Calculated properties

Calculations on monoclinic hafnium zirconium sulfide Hf₂ZrS₆ [C2/m, No. 12] with PBE0@PBE yield a calculated band-gap energy of 2.35 eV.
With DFT (PBE), we obtain for tetragonal lead barium zirconium oxide PbBaZr₂O₆ [P4/mmm, No. 123] a calculated band-gap energy of 3.45 eV.